Simulation summary

With r2SCAN, we obtain for the complex formed by a Cd atom occupying an In lattice site and a C atom occupying a P lattice site (Cd<sub>In</sub>–C<sub>P</sub>) in ZB indium monophosphide (defect charge -1, point group C3v) (remark: may depend on the cell's size and k-points) an average distance between the defect C atom and 3 neighboring In atoms of 2.225 Å and a total magnetic moment (spin contribution) of 1 μB.